Simulation summary

1. TiAuAl [P6_3/mmc, hexagonal], biaxially strained by +1.5% in the (10-10) plane, cell otherwise fixed: HSE06 hybrid DFT calculated band gap 0.00 eV
2. F (fluorine) [R-3m, rhombohedral]: HSE06+D3 (remark: doubtful: two programs disagree under rVV10) mean electron effective mass 1.62 electron masses
3. TaCr3S8 [R-3m], spins up-up-down: GGA-PBEsol density of states within about 0.4 eV of the Fermi level 0.616 states/eV per atom, spin polarisation near the Fermi level 19.29 %, largest spin moment on one atom 2.214 μB, energy relative to the parallel start 37.85 meV per Cr atom
4. InAlS2Se [Cmc2_1, orthorhombic], under biaxial strain of +1.5% in the (010) plane: HSE06+D3 lattice constant a 3.896 Å, lattice constant b 19.65 Å, lattice constant c 6.277 Å, density 3.938 g/cm³, mean distance to the nearest neighbour 2.343 Å, shortest distance from Al to its first shell of neighbours 2.227 Å